Simulation summary

Calculations on the (001) surface of CdHfF6 in Fm-3m (8.4 Å film) with HISS+SOC yield an ionization potential (IP) of 12.32 eV.
Calculations on Vac$_{\mathrm{S}}^{0}$ (site 2 of 3) in Cd$_{2}$Pb$_{3}$S$_{5}$ in C2/m (30-atom simulation cell, with respect to the elemental phases) with DFT (r2SCAN) yield a defect formation energy of 2.61 eV.
With DFT (PBEsol), we obtain for a (110) slab of Au$_{4}$PdCa$_{5}$ (approximately 8 Å thick, with Li on the outermost Au sites) a mean NN distance of 3.062 angstrom, a vertical distance between the top and bottom atoms of 7.665 angstrom and a distance from a substituted site to the nearest host atom in the film of 3.219 angstrom.
With DFT (PBEsol), we obtain for Ga$_{\mathrm{Zr}}^{0}$ in GaPtZrLi in F$\bar{4}$3m (simulation box of 32 atoms) a theoretical largest spacing between adjacent energy levels near the Fermi level of 0.588 eV and a theoretical occupied-unoccupied gap of 0.000 eV.
With r2SCAN+rVV10, we obtain for CoTeBr in R3m a bulk modulus of 34 GPa.
Calculations on the (110) surface of Sc5Ag4Al in P4/mmm (9.6 Å film) with HSE12 yield a work function φ of 3.72 eV.
With DFT (r2SCAN), we obtain for Vac$_{\mathrm{Al}}^{0}$ (7-fold site) in Al$_{7}$Cu$_{2}$Y$_{2}$La in C2/m (simulation box of 36 atoms) an average outward movement of the atoms coordinating the defect site of -0.007 angstrom and a displacement d$_{max}$ of the most displaced host atom of 0.041 angstrom.
With DFT (r2SCAN), we obtain for Rh$_{11}$MoTi$_{4}$ in P4/mmm (middle dopant–dopant configuration) an electronic density of states near the Fermi level (within about 0.4 eV) of 0.837 states/eV per atom and a defect–defect interaction energy (negative if attractive) of 0.174 eV.